We ran LDA on cubic NNb and found that its total DOS at the Fermi energy is 0.439 states/eV per atom and its average Fermi velocity is 8.876 10⁵ m/s.
We ran PBE on RhCo (space group P-6m2) (+1.5% biaxial strain in the (11-20) plane) and found that its total DOS at the Fermi energy is 1.013 states/eV per atom, its average Fermi velocity is 3.764 10⁵ m/s, its electron spin polarization in an energy window around EF is -36.59 %, its maximum local spin moment is 1.980 Bohr magnetons, its strain energy is 7.722 meV atom⁻¹ and its half-trace of the in-plane stress tensor (compression negative) is 6.308 GPa.
We ran PBEsol on GeTe (space group P63/mmc) and found that its total DOS at the Fermi energy is 0.142 states/eV per atom.
When COPbV (space group P3m1) (shear strain of +2.25% between the [1-100] and [0001] directions) is calculated with PBEsol, the total DOS at the Fermi energy is 0.202 states/eV per atom, the average Fermi velocity is 5.219 10⁵ m/s, the strain energy is 0.161 meV atom⁻¹ and the shear stress component is 0.148 GPa.
We ran PBEsol on BCo (space group Cmcm) (under uniaxial strain of +2.4% in the [100] direction) and found that its total DOS at the Fermi energy is 0.368 states/eV per atom and its average Fermi velocity is 3.070 10⁵ m/s.
When rock salt CNb is calculated with PBE, the total DOS at the Fermi energy is 0.376 states/eV per atom and the average Fermi velocity is 7.993 10⁵ m/s.
We ran PBEsol on AsBrInTl (space group Fmmm) (biaxially strained by +2% in the (100) plane, cell otherwise fixed) and found that its total DOS at the Fermi energy is 0.180 states/eV per atom, its strain energy is 2.400 meV atom⁻¹ and its half-trace of the in-plane stress tensor (compression negative) is 0.901 GPa.
We ran LDA on LuV (space group R-3m) (remark: not the ground state) and found that its total DOS at the Fermi energy is 1.786 states/eV per atom, its average Fermi velocity is 2.842 10⁵ m/s and its maximum local spin moment is 0.000 Bohr magnetons.
When CaZrC4 (space group P-1) (+3.6% biaxial strain in the (001) plane) is calculated with r2SCAN, the total DOS at the Fermi energy is 0.265 states/eV per atom, the strain energy is 14.78 meV atom⁻¹ and the half-trace of the in-plane stress tensor (compression negative) is 4.940 GPa.
We ran PBEsol on face-centered cubic Ni and found that its total DOS at the Fermi energy is 1.683 states/eV per atom, its average Fermi velocity is 2.875 10⁵ m/s, its electron spin polarization in an energy window around EF is -80.48 % and its maximum local spin moment is 0.616 Bohr magnetons. When Ni (Fm-3m) is measured, the ordered moment is 0.6 μB (fcc, for Ni, 0 K, neutron diffraction).
We ran WC on Bi2S3Sb (space group P-3m1) (under 2 GPa pressure) (remark: doubtful) and found that its total DOS at the Fermi energy is 0.494 states/eV per atom.
We ran r2SCAN on Au3LuPtZr (space group Cm) (under 4 GPa pressure) and found that its total DOS at the Fermi energy is 0.334 states/eV per atom.
When YZr3 (space group Pm-3m) is calculated with revPBE (remark: doubtful), the total DOS at the Fermi energy is 1.818 states/eV per atom.
When FeNbSe4 (space group Cm) (+0.5% biaxial strain in the (100) plane) is calculated with LDA, the total DOS at the Fermi energy is 0.364 states/eV per atom.
We ran LDA (VWN) on PtSeTe (space group P3m1) (under 1 GPa pressure) and found that its total DOS at the Fermi energy is 0.358 states/eV per atom.
We ran r2SCAN+rVV10 on NbMoSe3S (space group P3m1) (-1.5% biaxial strain in the (0001) plane) and found that its total DOS at the Fermi energy is 0.465 states/eV per atom.
We ran PW91 on rock-salt VC (space group Fm-3m) and found that its total DOS at the Fermi energy is 0.538 states/eV per atom and its average Fermi velocity is 4.844 10⁵ m/s.
We ran WC on CaGa5 (space group F-43m) (at 1 GPa) and found that its total DOS at the Fermi energy is 0.591 states/eV per atom.
We ran r2SCAN on In3Sn (space group C2/m) (remark: doubtful) and found that its total DOS at the Fermi energy is 0.423 states/eV per atom.
When C2N3Nb3Zr2 (space group Cm) (under uniaxial strain of +1.5% in the [100] direction) is calculated with PBE, the total DOS at the Fermi energy is 0.349 states/eV per atom.
When Ba2O6RuTi (space group Fm-3m) is calculated with r2SCAN, the total DOS at the Fermi energy is 0.217 states/eV per atom, the electron spin polarization in an energy window around EF is -100 % and the maximum local spin moment is 1.127 Bohr magnetons.
When MnV (space group Pm-3m) (biaxially strained by -3% in the (001) plane, cell otherwise fixed) is calculated with PBE, the total DOS at the Fermi energy is 0.307 states/eV per atom, the average Fermi velocity is 5.706 10⁵ m/s, the strain energy is 44.23 meV atom⁻¹ and the half-trace of the in-plane stress tensor (compression negative) is -20.96 GPa.
When NbW (space group Cmmm) is calculated with PBE, the total DOS at the Fermi energy is 0.616 states/eV per atom, the average Fermi velocity is 7.654 10⁵ m/s, the G_VRH is 78.02 GPa, the VRH Young's modulus is 210.7 GPa, the ν_VRH is 0.350 and the longitudinal wave speed cL in a polycrystal is 4.997 km/s.
We ran BLYP on CuZn3O4 (space group P3m1) and found that its total DOS at the Fermi energy is 0.439 states/eV per atom, its electron spin polarization in an energy window around EF is -23.05 % and its maximum local spin moment is 0.115 Bohr magnetons.